Simulation summary

non-crystalline In–Ga–Zn oxide with [In]:[Ga]:[Zn] = 1:1:2, O atom (neighbours Ga at 1.86 Å (which has 4 O), Zn at 2.02 Å (4 O), Zn at 2.10 Å (4 O), In at 2.34 Å (5 O); 2.66 Å from the defect) at interstitial H (charge -1; as H on metal; nearest metals Ga at 1.7 Å, In at 1.9 Å, Zn at 2.7 Å, In at 3.1 Å and Zn at 3.2 Å)
functional: LAK on r2SCAN geometries
remark: such values missed their lab check; a learned potential made the glass; usually not the lowest form at this charge; the sign means little, as η is near 1
quadrupole coupling C_Q of ¹⁷O: 2.05 MHz
field-gradient asymmetry η: 0.80

rutile TiO2 with 2 Y for Ti and 1 O vacancy in 8 formula units, lowest arrangement found, (110) film at 0% biaxial strain, space group Imm2, the ideal rutile cell's axes a ≤ b
functional: PBEsol on r2SCAN+rVV10 geometries
remark: this method missed its lab check; for one orientation of the dopants
optical permittivity along a: 5.34
optical permittivity along b: 5.34
optical permittivity along c: 5.91

electron-induced dipolar dissociation of gaseous LaCl₃(OH₂) into Cl⁻ and LaCl₂(OH₂)⁺
functional: r2SCAN-D4//ωB97X-D3(BJ)
remark: not checked against measurements
thermochemical threshold energy at 0 K: 7.19 eV

Σ53 (6-41)[11-2] symmetric tilt grain boundary in rock-salt TiN
functional: RPBE
remark: not checked against measurements
work of separation: 2.27 J/m²

perovskite SrTiO3 with 4 Ca for Sr in 8 formula units, one quasi-random cell, (001) film clamped to the lattice of SrVO3, space group Pm, pseudocubic axes a ≤ b
functional: DFT-LDA
remark: not checked against measurements; the perovskite cell's tilts and polarity may come from its cation order; for one orientation of the dopants; omits the quantum motion that keeps real SrTiO3 non-polar; includes local shifts around the defects
mean polar displacement of Ti along a: 0.000 Å
mean polar displacement of Ti along b: 0.011 Å
mean polar displacement of Ti along c: 0.096 Å

amorphous Ta2O5 with 4.7 OH per nm², reaction [C4H9O3P]H* + MoCl5 → [C4H9O3P]MoCl4* + HCl at a full inhibitor layer of butylphosphonic acid (bound by BuPO3H2 + OH* → PC4H10O3* + H2O; 4.7 per nm²), 1.27 nm² cell, gas at 10 Pa
functional: transition-state theory on HSE06-D3(BJ)//r2SCAN+rVV10
remark: not checked against measurements; an unconfirmed saddle; one patch of a glass that a learned potential made; the slab has a lower form; with estimated vibrations
log10 of the net rate per site in s⁻¹, ignoring competing reactions (250 °C): -19.2
log10 of the net rate per site in s⁻¹, ignoring competing reactions (400 °C): -14.9
log10 of the net rate per site in s⁻¹, ignoring competing reactions (550 °C): -12.1

Br⁻ production by DEA to gas-phase InH₂Br with InH₂ as the neutral fragment
functional: CCSD(T)//ωB97X-D3(BJ)
remark: not checked against measurements
thermochemical threshold energy at 0 K: 0.40 eV

CH₃F* on Co(0001)
functional: detailed balance with unit sticking on rev-vdW-DF2
remark: this method missed its lab check on binding energies
log10 of the desorption rate constant in s⁻¹ (200 °C): 12.4
log10 of the desorption rate constant in s⁻¹ (300 °C): 12.6
log10 of the desorption rate constant in s⁻¹ (400 °C): 12.7

gaseous phosphoryl chloride (POCl3), Cl atom (bonded to P; one of 3 alike), free molecule
functional: r2SCAN ΔSCF on r2SCAN+rVV10 geometries
core-level Cl 2p3/2 binding energy (from the vacuum level, calibrated to one measured line): 207.22 eV
core-level Cl 2p3/2 binding-energy shift (relative to Cl bonded to H in gaseous HCl): -0.17 eV
initial-state part of the Cl 2p3/2 shift (relative to Cl bonded to H in gaseous HCl): 1.04 eV
final-state (screening) part of the Cl 2p3/2 shift (relative to Cl bonded to H in gaseous HCl): -1.21 eV

the reaction SiCl2N(CH3)2* → SiClN(CH3)2* + Cl* on Si-terminated MnP-type RhSi(011) (axes b < a < c)
functional: optB88-vdW//rev-vdW-DF2
remark: not checked against measurements
reaction energy (each species adsorbed separately): -0.40 eV

Si₀.₅Ge₀.₅(100)-(2×1):H with one H per dimer atom, C atom (in C5H9N2, which has no bond to the surface; bonded to H, C and N; one of 2 alike) of reacted 1,3-dimethylimidazol-2-ylidene (turned into C5H9N2 (with H from the slab, with no bond to the surface)), adsorbed at an areal density of 0.82/nm²
functional: r2SCAN ΔSCF on r2SCAN+rVV10 geometries
remark: one random arrangement of the alloy; other products may be lower
core-level C 1s binding energy (from the vacuum level of the adsorbate-free surface, calibrated to one measured line): 290.30 eV

bare ruthenium(0001), reaction Ru(EtCp)2 → C14H17Ru* + H* (by C-H scission; Ru(EtCp)2 = bis(ethylcyclopentadienyl)ruthenium) at a full inhibitor layer of HCOOH (bound by HCOOH → CHO2* + ½ H2; 7.6 per nm²), at a gas pressure of 10 Pa, in a 1.57 nm² simulation cell
functional: transition-state theory on rev-vdW-DF2//r2SCAN+rVV10
remark: not checked against measurements; from a constrained structure, not a true saddle; the final products' energy is unknown; with estimated vibrations
log10 of the net rate per site in s⁻¹, ignoring competing reactions (150 °C): -30.1
log10 of the net rate per site in s⁻¹, ignoring competing reactions (250 °C): -24.7
log10 of the net rate per site in s⁻¹, ignoring competing reactions (350 °C): -20.9

SiH₄ adsorbed on CoSi(100) exposing both Co and Si atoms
functional: detailed balance with unit sticking on r2SCAN+rVV10//rev-vdW-DF2
remark: the same calculation in rev-vdW-DF2 missed its lab check on binding energies; the slab's lower magnetic state isn't used
log10 of the desorption rate constant in s⁻¹ (200 °C): 2.1
log10 of the desorption rate constant in s⁻¹ (300 °C): 4.5
log10 of the desorption rate constant in s⁻¹ (400 °C): 6.1

cyclo[CCH₂CH₂CCHCH₂CH₂CH]_ads → cyclo[CCCH₂CH₂CCHCH₂CH₂]_ads + H_ads at the iridium (211) surface
functional: harmonic transition-state theory on optB88-vdW//rev-vdW-DF2
remark: the same calculation in rev-vdW-DF2 missed its lab check on barriers
log10 of the forward rate constant in s⁻¹ (200 °C): 12.6
log10 of the forward rate constant in s⁻¹ (300 °C): 12.7
log10 of the forward rate constant in s⁻¹ (400 °C): 12.7
log10 of the backward rate constant in s⁻¹ (300 °C, per site at unit coverages): 4.6

L10 TiGa, (111) single crystal, in-plane transport perpendicular to [11̄0], fully diffuse surface scattering (p = 0)
functional: r2SCAN + a Boltzmann size-effect model
remark: not checked against measurements; its bulk resistivity comes from a calculation that missed its lab check
square-wire resistivity at 295 K (5 nm wide): 49.5 μΩ cm
square-wire resistivity at 295 K (10 nm wide): 35.8 μΩ cm
square-wire resistivity at 295 K (20 nm wide): 28.7 μΩ cm

amorphous HfO₂ with 6.7 OH/nm², reaction [C4H4N]* + Hf(NMe2)4 → NMe2* + [C4H4N]Hf(NMe2)3 (Hf(NMe2)4 = tetrakis(dimethylamido)hafnium) at a full inhibitor layer of pyrrole (bound by pyrrole + OH* → C4H4N* + H2O; 3.3 per nm²), lateral cell area: 1.19 nm²
functional: ωB97M-V//r2SCAN+rVV10
remark: not checked against measurements; in the adsorbed product the ligand only bridges to the surface; one patch of a glass that a learned potential made; other bonds change too
reaction energy (from the separated reactants to the adsorbed products): -0.85 eV

gas-phase reaction AlH2(CH2CHCH2) → AlH + CH3CHCH2
functional: CCSD(T)//PBE0-D3(BJ)
remark: the same calculation in ωB97M-V missed its lab check on main-group barriers
activation enthalpy at 298 K (one step): 123.1 kJ/mol

sapphire (aluminum(III) oxide), nitrogen–carbon complex (N_{O}–C_{Al}), ground-state configuration in each charge state
functional: HSE06 hybrid DFT
remark: not checked against measurements
change in formation energy at a hydrostatic volume change of -1.5% (charge -2, Fermi level at the valence band top): 259 meV
change in formation energy at a hydrostatic volume change of +1.5% (charge -2, Fermi level at the valence band top): -266 meV
change in formation energy at -2% biaxial strain in the (001) plane (charge -2, Fermi level at the valence band top): 330 meV
change in formation energy at +2% biaxial strain in the (001) plane (charge -2, Fermi level at the valence band top): -872 meV
change in formation energy at -1% strain under uniaxial stress along [100] in the most favourable orientation (charge -2, Fermi level at the valence band top): 1 meV
change in formation energy at +1% strain under uniaxial stress along [100] in the most favourable orientation (charge -2, Fermi level at the valence band top): -186 meV

gaseous Se(vinyl), name: vinylselenium
functional: binary-encounter-Bethe (BEB) theory on Hartree-Fock orbitals with an ωB97M-V threshold
remark: not checked against measurements
electron-impact ionization rate coefficient (Maxwellian electrons, kT = 2 eV): 4.3e-16 m³/s
electron-impact ionization rate coefficient (Maxwellian electrons, kT = 3 eV): 2.9e-15 m³/s
electron-impact ionization rate coefficient (Maxwellian electrons, kT = 5 eV): 1.6e-14 m³/s
electron-impact ionization rate coefficient (Maxwellian electrons, kT = 10 eV): 7.2e-14 m³/s

the aqueous conversion of [Zn(C4H4O6)(OH)(H2O)3]⁻ (distorted trigonal bipyramidal, singlet, ligand bound by 1 carboxyl O, protonated at alcohol O ×2) to [Zn(C4H4O6)(OH)(H2O)]⁻ (trigonal bipyramidal, singlet, ligand bound by 1 alcohol OH and 2 carboxyl O, protonated at alcohol O and coordinated alcohol O), balanced by liquid water; ligand, in any protonation state: L-tartrate
functional: PBE0-D3(BJ)/SMD//B3LYP-D4 with no outer waters
remark: not checked against measurements
standard Gibbs energy change at 25 °C: -18.0 kJ/mol

reaction CH₂C* + O* → CHC* + OH* on the Pt(111) surface
functional: optB88-vdW//rev-vdW-DF2
remark: not checked against measurements
reaction energy (each species adsorbed separately): 0.96 eV

P adatom on free-standing monolayer h-BN
functional: HSE06 hybrid DFT
most stable charge with Fermi level in mid gap: 0.00 e
highest stable charge: 1 e
lowest stable charge: -1 e

HfCl₄/GaN(101̄0) with Ga–F capping on every top Ga and N–H capping on every top N, coverage 1.01 per nm², reacted: HfFCl4 (with F from the surface, on F and Ga)
functional: ωB97M-V//r2SCAN+rVV10
remark: not checked against measurements; other products may be lower
reactive adsorption energy from the gas (negative if exothermic): -1.82 eV

Ti(CH₃)Cl₃/γ-TiAl(110) (Al-terminated)
functional: optB88-vdW//rev-vdW-DF2
remark: the same calculation in rev-vdW-DF2 missed its lab check on binding energies
harmonic free energy of adsorption at 10 Pa (200 °C): -0.91 eV
harmonic free energy of adsorption at 10 Pa (300 °C): -0.62 eV
harmonic free energy of adsorption at 10 Pa (400 °C): -0.32 eV

wurtzite AlN with 8.33% Zn and 8.33% Hf on the cation sublattice, film orientation (0001), +2% biaxial strain, Al₄₀Zn₄Hf₄N₄₈ simulation cell, one quasi-random structure
functional: DFT-LDA
remark: not checked against measurements
longitudinal sound speed along c at open circuit: 8.42 km/s

aqueous conversion of [VO(C6H5O2)(OH)(H2O)2]⁺ (distorted octahedral, singlet, ligand bound by 1 phenolic O and 1 phenolic OH, protonated at coordinated phenolic O) to [VO(C6H5O2)(OH)(H2O)3]⁺ (octahedral, singlet, ligand bound by 1 phenolic O, protonated at phenolic O), balanced by liquid water; ligand, in any protonation state: catecholate
functional: r2SCAN-D4/SMD//B3LYP-D4 with no outer waters
remark: not checked against measurements
standard Gibbs energy change at 25 °C: 16.1 kJ/mol

Ge in place of one Rh atom 2.3 Å below the Al/Rh-terminated RhAl(110) surface
functional: rev-vdW-DF2
remark: metastable, as a structure with a displaced host atom lies lower
height of Ge above the clean surface's top atoms: -1.83 Å
displacement of Ge from the lattice site: 0.42 Å
distance from Ge to the nearest Rh: 2.61 Å
distance from Ge to the nearest Al: 2.67 Å
Bader charge of Ge: -0.49 e
largest displacement of a host atom: 0.43 Å

C (Fd-3m), Mn on C's site, charge -1, no free-carrier scattering, 1e20 defects/cm³
functional: HSE06 (partly with r2SCAN force constants) + T-matrix and Boltzmann transport
remark: the same calculation in r2SCAN missed its lab check on dopants that give free carriers; from a small supercell, whose images affect the defect strongly
lattice thermal conductivity at 300 K (free paths limited by boundaries to 20 nm): 63.2 W/(m K)
lattice thermal conductivity at 300 K (free paths limited by boundaries to 100 nm): 169 W/(m K)
lattice thermal conductivity at 300 K (free paths limited by boundaries to 1000 nm): 325 W/(m K)

a-InGaO (In:Ga = 1:1), O atom (neighbours Ga at 1.83 Å (which has 4 O), In at 2.11 Å (6 O), In at 2.12 Å (5 O); 2.74 Å from the defect) at an O vacancy holding one H (charge +1; as H on metal; the missing O was bonded to 2 In and 1 Ga; nearest metals Ga at 1.7 Å, In at 2.1 Å, In at 2.8 Å, Ga at 3.1 Å and Ga at 3.2 Å)
functional: r2SCAN meta-GGA
remark: not checked against measurements; a learned potential made the glass; without the cell's charged background, about 0.2 eV higher per unit of positive charge; with the core hole its sign may differ
initial-state O 1s binding-energy shift (relative to its element's mean in the defect-free film): 0.03 eV
initial-state O 1s binding-energy shift (relative to the same atom without the defect): 0.32 eV

zircon-type hafnium(IV) silicate, molybdenum incorporated on the silicon sublattice
functional: r2SCAN with HSE06 band edges
remark: less sure for a partly filled d or f shell; the host's gap may be too narrow
transition level above valence band (-1/-3): 6.29 eV
transition level below conduction band (-1/-3): 0.96 eV

Zr in place of Hf at the 180° domain wall on (010) in polar orthorhombic (Pca21) HfO2, with the tetragonal pattern kept and the polar layers in register, at +1% biaxial strain across the polar axis, charge 0, defect at (0, 0, 0) of the non-polar parent's cell, one defect per 53 Å² of wall, wall moving with oxygen staying in its cation tetrahedron
functional: r2SCAN on r2SCAN+rVV10 geometries
remark: not checked against measurements
barrier for the wall to step through the defect (easier direction): 0.276 eV
barrier for the wall to step through the defect (harder direction): 0.301 eV
highest overall climb for the wall to pass the defect (easier direction): 0.354 eV
highest overall climb for the wall to pass the defect (harder direction): 0.356 eV
barrier for the same area of wall without the defect: 0.330 eV

a single Ru adatom at an A step (with a square microfacet) of Cu(111)
functional: transition-state theory on RPBE with r2SCAN+rVV10's prefactor
remark: the same calculation in r2SCAN+rVV10 missed its lab check on barriers; the adatom is metastable, as it's lower once it enters or rearranges the surface
rate per path of descending the step by a hop (25 °C): 0.055 s⁻¹
rate per path of descending the step by a hop (100 °C): 30 s⁻¹
rate per path of descending the step by a hop (250 °C): 39000 s⁻¹
rate per path of descending the step by a hop (400 °C): 2.1e+06 s⁻¹